trigonal Mg₂SnAs₂ in P3̄m1; HSE06 with spin-orbit coupling; Eg,dir − Eg (HSE06+SOC): 0.00 eV; SOC-induced band gap narrowing (HSE06): 0.04 eV
LiLa2Mg3 in R-3m, (11-23) surface; r2SCAN; surface energy σ: 0.81 J m-2